Calculated properties

Formula, Symmetry, Method, Electron band mass [m0]
triclinic Sn2Ge2RuP4, No. 1, HSE12s, 0.22
Sb4Se4Br3Cl, Cm, rVV10, 0.39